Calculated properties

ZnAl₂Te₄ (No. 7), Hᵢ center by r2SCAN, against HSE06's band edges -> position of the defect's donor level below E_CBM 1.50 eV, acceptor level of interstitial hydrogen above the valence-band maximum 1.02 eV, deepest defect transition level, from the nearer of the VBM and CBM 1.02 eV
CaY₂Pd (No. 62) by r2SCAN meta-GGA -> maximum local moment m_max 0.06 μB, net magnetization 0.05 T, spin polarization ratio at the Fermi energy (absolute value) 20 %, ferromagnetic stabilization energy relative to the lowest competing magnetic order 18 meV per magnetic atom
HfGaSb (No. 139) by r2SCAN meta-GGA -> crystallographic density D_x 9.81 g/cm3, E_coh 4.32 eV/atom, D(E_F) 0.64 per eV per atom
YNiGeSi (No. 63) by r2SCAN meta-GGA -> formation energy -0.8 eV/atom
Nb4VSn2Si (I4/mcm) by DFT (PBEsol) -> mean atomic volume 17 A^3/atom
LaOS (Cmce) by r2SCAN meta-GGA -> computed minimum direct band gap 2.36 eV
SiO2: α-quartz with 2 H added, in charge state +2, structure 6896d6 by our DFT code (PBEsol) -> ΔE vs. initial structure 0.05 eV
ZnTe, doped with 10^16.9 cm⁻³ P, grown at 400 °C with anion share 0.3 by VASP (PBEsol with hybrid band edges) (remark: in holes, at the solubility limit) -> log10 of the maximum achievable doping in cm⁻³ 17.11
ZnO grown in a hydrogen ambient (10^−0.5 bar, 700 °C, anion share 0.9) with Li at a doping level of 10^18.3 cm⁻³ by our DFT code (r2SCAN) (remark: hydrogen from H2 or its compound with the anion, whichever gives it the lower chemical potential) -> position of the Fermi level at 300 K 0.164 eV, acceptor transition level relative to the VBM 0.234 eV, solid solubility as log10(atoms/cm³) 20.24, supersaturation Δμ -0.629 eV
TlBiO2(NO3)2 (P2221), (010) surface by HSE06, with the vacuum from r2SCAN+rVV10 -> ionization potential from the HSE06 hybrid functional 9.09 eV, depth of the HSE06 conduction band minimum below the vacuum level 6.48 eV
BaCaPt (P4/nmm) by r2SCAN+rVV10 -> formation energy -0.7 eV/atom
GaAs with 35% AlAs, doped with 10^19 cm⁻³ Be, grown at 875 °C with anion share 0.6 by HSE (33% exact exchange) with PBEsol spin-orbit shift -> acceptor transition level relative to the VBM 0.0349 eV
Pd₂CuAg₇ (No. 6) by r2SCAN meta-GGA -> computed E_g 0.0 eV
Rh3Au/Ir(111) at +2% strain, 200 °C by our DFT code (PBE) -> normalized first moment of the d-projected DOS -1.82 eV, minimum exchange energy with the second layer 0.25 eV, vibrational frequency of the C–O stretch of CO on the atop site 2027 cm⁻¹, desorption temperature T_des 537 K, θ_CO 0.50 ML
Cs2SnO3 (Cmcm) by DD-r2SCANH with spin-orbit coupling -> DD-r2SCANH minimum direct gap minus fundamental gap 0.00 eV
PtCu (No. 221) by r2SCAN meta-GGA -> formation energy -0.1 eV/atom
Na₄P₄O₈N₄H₄·2H₂O (No. 15) by an optimally tuned hybrid -> computed E_g 8.4 eV
Cs3Bi2Cl9 (P-3m1) by r2SCAN+rVV10 -> mean atomic volume 33 A^3/atom
Tm₂SiO₅ (No. 14) by B3LYP (remark: 4f moments left out) -> magnetic moment per atom 0.0 μ_B/atom
TiS (P-6m2), (10-11) surface by r2SCAN meta-GGA -> surface energy 1.6 J/m2
Ba₂Sb (No. 194) by r2SCAN+rVV10 -> formation energy -1.0 eV/atom
Si: the Si(001) surface with 1 Ge, 4 O and 1 H added, and 1 Si removed, structure 83ded9 by our DFT code (PBEsol) -> ΔE vs. initial structure -0.66 eV
wurtz-stannite Ag₂CdGeS₄ by r2SCAN meta-GGA -> magnetic moment per atom 0.0 μ_B/atom
Cs₂Cu₄O₃ (No. 12) by r2SCAN+rVV10 -> mean atomic volume 23 A^3/atom